First-principles data

formula; space group; case; theory; remark; transition level ε(0/-) measured from the VBM [eV]; transition level ε(0/-) measured down from the CBM [eV]
rutile TiO2; No. 136; Mo on the Ti site (Mo_Ti), M_tot = 2 μ_B at q = 0, M_tot = 3 μ_B at q = -1, metastable state at q = 0; HISS; "depends on the cell's size; this method missed its lab check"; 3.24; 0.91